{"compound": "amorphous InGa3Zn2O8 capped with amorphous Al2O3", "system": "Al on Ga's site (charge 0; 2.1 Å into the amorphous InGa3Zn2O8 from the interface; nearest its centre are Al at 0.0 Å, O at 1.8 Å and O at 1.8 Å) in a stack", "method": "PBEsol on HSE06 geometries", "remark": "atoms' shifts narrowly missed their lab check; one small model of the interface", "mean initial-state O 1s core-level shift (CLS) in binding energy due to the defect for 2 atoms at 3.7 Å from its centre [eV]": 0.01}
{"compound": "Mo(110)/m-HfO2(010)/Mo(110) (+5.6 O/nm²)", "system": "O vacancy (4.3 Å into the monoclinic HfO2(010) from the electrode's outer plane; nearest its centre are Hf at 2.1 Å, Hf at 2.2 Å and Hf at 2.2 Å) in a stack", "method": "PBEsol on r²SCAN geometries", "remark": "atoms' shifts narrowly missed their lab check; one small model of the interface; a lower structure may be missing", "defect-induced initial-state O 1s CLS of a single atom at 3.7 Å from the centre of the defect [eV]": 0.01, "defect-induced initial-state O 1s CLS of a single atom at 3.8 Å from the centre of the defect [eV]": -0.01}